C4H9NO2S (P-1) / r2SCAN+rVV10 / occupation n_2p per N atom 3.9 / occupied N 2p band centre relative to the VBM -7.62 eV / occupation n_3p per S atom 4.3 / occupied S 3p band centre relative to the VBM -2.13 eV
Ba6OSe3S2 (C2/m) / r2SCAN+rVV10 / occupation n_3p per S atom 5.4 / occupied S 3p band centre relative to the VBM -1.15 eV
Cs2Sc2UTe6 (C2/m) / r2SCAN+rVV10 / occupation n_5p per Cs atom 6.0 / occupied Cs 5p band centre relative to the VBM -9.12 eV / occupation n_3d per Sc atom 1.6 / occupation n_6d per U atom 2.4 / occupation n_5f per U atom 2.9 / occupied U 5f band centre relative to the VBM -0.69 eV
Mn2CrAl (P4/mmm) / r2SCAN / occupation n_3d per Mn atom 5.6 / Mn 3d-band center vs. EF (occupied states) -3.38 eV / occupation n_3d per Cr atom 5.0 / Cr 3d-band center vs. EF (occupied states) -2.70 eV / occupation n_3p per Al atom 2.7 / Al 3p-band center vs. EF (occupied states) -3.73 eV
C18H17NO (P-1) / r2SCAN+rVV10 / occupation n_2p per C atom 2.8 / occupied C 2p band centre relative to the VBM -4.67 eV / occupation n_1s per H atom 0.7 / occupied H 1s band centre relative to the VBM -5.48 eV / occupation n_2p per O atom 4.6 / occupied O 2p band centre relative to the VBM -2.99 eV
Ba2Pd3As5 (Ibam) / r2SCAN / occupation n_5p per Ba atom 6.0 / Ba 5p-band center vs. EF (occupied states) -13.44 eV / occupation n_4d per Pd atom 9.3 / Pd 4d-band center vs. EF (occupied states) -3.19 eV / occupation n_4s per As atom 1.8 / As 4s-band center vs. EF (occupied states) -11.02 eV
Bi(SeO3)Br (P2_12_12_1) / r2SCAN / occupation n_6s per Bi atom 1.9 / occupied Bi 6s band centre relative to the VBM -8.32 eV / occupation n_6p per Bi atom 1.4 / occupied Bi 6p band centre relative to the VBM -3.37 eV / occupation n_4p per Se atom 2.1 / occupied Se 4p band centre relative to the VBM -4.68 eV
LaAu2In4 (Pnma) / r2SCAN / occupation n_5s per In atom 1.2 / In 5s-band center vs. EF (occupied states) -5.70 eV / occupation n_5p per In atom 2.1 / In 5p-band center vs. EF (occupied states) -3.29 eV
MnFe2SnC (C2/m) / r2SCAN / occupation n_3d per Mn atom 5.7 / Mn 3d-band center vs. EF (occupied states) -2.86 eV / occupation n_3d per Fe atom 6.7 / Fe 3d-band center vs. EF (occupied states) -2.91 eV / occupation n_5s per Sn atom 1.5 / Sn 5s-band center vs. EF (occupied states) -8.75 eV
C18H10F2N2O4 (P-1) / r2SCAN+rVV10 / occupation n_2p per N atom 3.5 / occupied N 2p band centre relative to the VBM -4.86 eV / occupation n_2p per F atom 5.2 / occupied F 2p band centre relative to the VBM -6.33 eV
Sc3MnNi8 (R3m) / r2SCAN / occupation n_3d per Sc atom 2.0 / Sc 3d-band center vs. EF (occupied states) -2.41 eV / occupation n_3d per Mn atom 5.5 / Mn 3d-band center vs. EF (occupied states) -3.26 eV / occupation n_3d per Ni atom 8.9 / Ni 3d-band center vs. EF (occupied states) -2.09 eV
ZrCo6Ge6 (P6/mmm) / r2SCAN / occupation n_4d per Zr atom 3.3 / Zr 4d-band center vs. EF (occupied states) -3.10 eV / occupation n_3d per Co atom 8.0 / Co 3d-band center vs. EF (occupied states) -1.86 eV / occupation n_4s per Ge atom 1.4 / Ge 4s-band center vs. EF (occupied states) -9.37 eV
Mg4IrAg (C2/m) / r2SCAN / occupation n_5d per Ir atom 8.7 / Ir 5d-band center vs. EF (occupied states) -2.32 eV / occupation n_4d per Ag atom 9.9 / Ag 4d-band center vs. EF (occupied states) -5.40 eV
C7H7IO3 (P2_1/c) / r2SCAN+rVV10 / occupation n_2p per C atom 2.6 / occupied C 2p band centre relative to the VBM -5.09 eV / occupation n_1s per H atom 0.7 / occupied H 1s band centre relative to the VBM -5.46 eV / occupation n_2p per O atom 4.5 / occupied O 2p band centre relative to the VBM -3.79 eV
C10H9Br4N3Pt (P2_1/m) / r2SCAN+rVV10 / occupation n_5d per Pt atom 8.1 / occupied Pt 5d band centre relative to the VBM -3.89 eV / occupation n_2p per C atom 2.6 / occupied C 2p band centre relative to the VBM -5.21 eV / occupation n_2p per N atom 3.3 / occupied N 2p band centre relative to the VBM -5.87 eV
Mg3HfIn4 (I4/mmm) / r2SCAN / occupation n_5d per Hf atom 3.3 / Hf 5d-band center vs. EF (occupied states) -2.05 eV / occupation n_5s per In atom 1.3 / In 5s-band center vs. EF (occupied states) -5.89 eV / occupation n_5p per In atom 2.7 / In 5p-band center vs. EF (occupied states) -3.19 eV
Ho2Fe2O7 (Fd-3m) / r2SCAN+U / occupation n_5d per Ho atom 1.1 / Ho 5d-band center vs. EF (occupied states) -3.53 eV / occupation n_3d per Fe atom 5.6 / Fe 3d-band center vs. EF (occupied states) -6.19 eV / occupation n_2p per O atom 4.9 / O 2p-band center vs. EF (occupied states) -3.01 eV
Ni9InSi2 (P4/mmm) / r2SCAN / occupation n_3p per Si atom 3.0 / Si 3p-band center vs. EF (occupied states) -5.03 eV
BaSrHfZrO6 (P2_1) / r2SCAN / occupation n_2p per O atom 5.1 / occupied O 2p band centre relative to the VBM -1.65 eV
Pt5TlAs (P4/mmm) / r2SCAN / occupation n_4s per As atom 1.6 / As 4s-band center vs. EF (occupied states) -13.22 eV / occupation n_4p per As atom 3.4 / As 4p-band center vs. EF (occupied states) -5.97 eV
K2PdPtO4 (Amm2) / r2SCAN / occupation n_2p per O atom 4.9 / occupied O 2p band centre relative to the VBM -3.40 eV
RbSr3Cu4Cl12 (R32) / r2SCAN+U+rVV10 / occupation n_4p per Rb atom 6.0 / Rb 4p-band center vs. EF (occupied states) -9.75 eV / occupation n_3d per Cu atom 9.7 / Cu 3d-band center vs. EF (occupied states) -1.96 eV / occupation n_3p per Cl atom 5.7 / Cl 3p-band center vs. EF (occupied states) -2.84 eV
LiSO3Br (C2/m) / r2SCAN+rVV10 / occupation n_3p per S atom 1.5 / occupied S 3p band centre relative to the VBM -6.53 eV / occupation n_4p per Br atom 5.1 / occupied Br 4p band centre relative to the VBM -1.05 eV / occupation n_2p per O atom 4.9 / occupied O 2p band centre relative to the VBM -3.38 eV
GeSb4S7 (P2_1/m) / r2SCAN+rVV10 / occupation n_3p per S atom 4.6 / occupied S 3p band centre relative to the VBM -2.80 eV
Ca2PtGe (P2_1/m) / r2SCAN / occupation n_5d per Pt atom 9.3 / Pt 5d-band center vs. EF (occupied states) -3.23 eV / occupation n_4s per Ge atom 1.6 / Ge 4s-band center vs. EF (occupied states) -8.56 eV / occupation n_4p per Ge atom 3.8 / Ge 4p-band center vs. EF (occupied states) -2.27 eV
Tl2CdSnSe4 (I-42m) / r2SCAN+rVV10 / occupation n_6s per Tl atom 1.9 / occupied Tl 6s band centre relative to the VBM -4.70 eV / occupation n_6p per Tl atom 1.0 / occupation n_4d per Cd atom 10 / occupied Cd 4d band centre relative to the VBM -8.49 eV / occupation n_5s per Sn atom 1.3
BiSc3S6 (P2_1/m) / r2SCAN / occupation n_6s per Bi atom 2.0 / occupied Bi 6s band centre relative to the VBM -10.02 eV / occupation n_6p per Bi atom 2.1 / occupation n_3d per Sc atom 1.6 / occupation n_3p per S atom 4.8 / occupied S 3p band centre relative to the VBM -2.27 eV
NiRh4ZnAl2 (P4/mmm) / r2SCAN / occupation n_3p per Al atom 2.2 / Al 3p-band center vs. EF (occupied states) -3.97 eV
Rb2N2Te (C2/c) / r2SCAN+rVV10 / occupation n_4p per Rb atom 6.0 / occupied Rb 4p band centre relative to the VBM -10.94 eV / occupation n_2p per N atom 3.1 / occupied N 2p band centre relative to the VBM -7.82 eV / occupation n_5s per Te atom 1.8 / occupied Te 5s band centre relative to the VBM -8.65 eV
HoAl (Pbcm) / r2SCAN / occupation n_5d per Ho atom 2.1 / Ho 5d-band center vs. EF (occupied states) -1.70 eV / occupation n_3p per Al atom 2.3 / Al 3p-band center vs. EF (occupied states) -2.38 eV
ScHfRuZn (P4mm) / r2SCAN / occupation n_3d per Sc atom 1.9 / Sc 3d-band center vs. EF (occupied states) -1.92 eV / occupation n_5d per Hf atom 3.2 / Hf 5d-band center vs. EF (occupied states) -2.48 eV / occupation n_4d per Ru atom 7.4 / Ru 4d-band center vs. EF (occupied states) -2.55 eV
Y2Ni3RhAs4 (P-4m2) / r2SCAN / occupation n_4d per Y atom 2.2 / Y 4d-band center vs. EF (occupied states) -3.25 eV / occupation n_3d per Ni atom 8.9 / Ni 3d-band center vs. EF (occupied states) -2.42 eV / occupation n_4d per Rh atom 8.3 / Rh 4d-band center vs. EF (occupied states) -2.92 eV